First-principles data

Within AM05, the lead tin sulfide Pb₇SnS₈ (Fm3̄m) is found to have a formation energy of -0.47 eV per atom.

In7PAs2Sb4 (R3m) was studied in MS1 (remark: doubtful: it includes the strain energy of another functional's geometry), where its formation energy equals -0.15 eV per atom.